Simulation summary

Compound  Case  Functional  Remark  Initial-state contribution to the O 1s binding energy shift from the average over O atoms in the defect-free film [eV]  Initial-state ΔBE(O 1s) vs. the same atom without the defect [eV]
low-density amorphous InGaZnO₄ (4.75 g/cm³)  O atom (bonded to 2 In and 2 Zn; 2.55 Å from the defect) at an O vacancy holding one H (charge +1; as H on metal; the missing O was bonded to 2 In and 1 Ga; nearest metals Ga at 1.7 Å, In at 2.0 Å, In at 2.4 Å, Ga at 3.3 Å and Zn at 3.8 Å)  r²SCAN  not checked against measurements; a learned potential made the glass; without the cell's charged background, about 0.2 eV higher per unit of positive charge; with the core hole its sign may differ  0.34  0.64